Computed values

ordered Sc5Ge1.5Si1.5 (P-62m, No. 189) / r2SCAN / ħΩ_p 1.7 eV / rms Fermi velocity √⟨v_F²⟩ 0.20 ×10⁶ m/s / logarithmic average phonon frequency ω_log 21 meV / Allen–Dynes root-mean-square phonon frequency ω_2 26 meV / λ⟨ω²⟩ 160 meV² / energy below which phonons contribute 50% of the EPC constant λ 23 meV
monoclinic CoGe / r2SCAN / ħΩ_p 4.4 eV / rms Fermi velocity √⟨v_F²⟩ 0.46 ×10⁶ m/s / spin-summed density of states at the Fermi energy 0.47 per eV per atom / λ_e-ph 0.28 / transport EPC parameter 0.26 / phonon energy at which the cumulative transport electron-phonon coupling reaches half its total 18 meV
CaNi2Si (P63/mmc) / r2SCAN / ħΩ_p 5.6 eV / rms Fermi velocity √⟨v_F²⟩ 0.61 ×10⁶ m/s / spin-summed density of states at the Fermi energy 0.54 per eV per atom / λ_e-ph 0.34 / transport EPC parameter 0.34 / phonon energy at which the cumulative transport electron-phonon coupling reaches half its total 20 meV
MgPdBi (F-43m, No. 216) / PBEsol+SOC / ħΩ_p 5.1 eV / rms Fermi velocity √⟨v_F²⟩ 0.78 ×10⁶ m/s / logarithmic average phonon frequency ω_log 11 meV / Allen–Dynes root-mean-square phonon frequency ω_2 14 meV / λ⟨ω²⟩ 62 meV² / energy below which phonons contribute 50% of the EPC constant λ 11 meV
PrSn2 (Cmmm, No. 65) / r2SCAN / ħΩ_p 4.4 eV / rms Fermi velocity √⟨v_F²⟩ 0.73 ×10⁶ m/s / spin-summed density of states at the Fermi energy 0.40 per eV per atom / λ_e-ph 0.47 / transport EPC parameter 0.49 / phonon energy at which the cumulative transport electron-phonon coupling reaches half its total 9.4 meV
KAu5 (P6/mmm, No. 191) / r2SCAN / ħΩ_p 5.6 eV / rms Fermi velocity √⟨v_F²⟩ 1.07 ×10⁶ m/s / logarithmic average phonon frequency ω_log 7.2 meV / Allen–Dynes root-mean-square phonon frequency ω_2 8.4 meV / λ⟨ω²⟩ 22 meV² / energy below which phonons contribute 50% of the EPC constant λ 6.8 meV
ZrSnTe (P4/nmm) / r2SCAN / ħΩ_p 2.2 eV / rms Fermi velocity √⟨v_F²⟩ 0.49 ×10⁶ m/s / spin-summed density of states at the Fermi energy 0.18 per eV per atom / λ_e-ph 0.12 / transport EPC parameter 0.14 / phonon energy at which the cumulative transport electron-phonon coupling reaches half its total 16 meV
tetragonal TaNi3 / r2SCAN / ħΩ_p 4.3 eV / rms Fermi velocity √⟨v_F²⟩ 0.49 ×10⁶ m/s / spin-summed density of states at the Fermi energy 0.37 per eV per atom / λ_e-ph 0.16 / transport EPC parameter 0.17 / phonon energy at which the cumulative transport electron-phonon coupling reaches half its total 21 meV
Heusler Ni2TiGa / r2SCAN / ħΩ_p 4.0 eV / rms Fermi velocity √⟨v_F²⟩ 0.30 ×10⁶ m/s / spin-summed density of states at the Fermi energy 0.84 per eV per atom / λ_e-ph 0.81 / transport EPC parameter 0.95 / phonon energy at which the cumulative transport electron-phonon coupling reaches half its total 11 meV
Nb2VSe4 (C2/m) / PBEsol / plasma energy of the carriers of each spin 1.1 eV / N(E_F) per spin 0.32 per eV per atom / λ_ep in each spin channel 0.55 / electron–phonon transport coupling constant λ_tr for carriers of either spin 0.59
Ta8W (I4/mmm, No. 139) / PBEsol+SOC / ω_p (E ∥ a) 6.3 eV / plasma frequency ω_p along c 8.1 eV
Zr2SnC MAX phase / r2SCAN / ω_p (E ∥ a) 5.5 eV / plasma frequency ω_p along c 3.6 eV